{"formula": "amorphous Hf0.64Al0.36O0.78N0.69", "xc": "r2SCAN+rVV10", "remark": "a learned potential made the glass", "mass density [g/cm^3]": 8.07}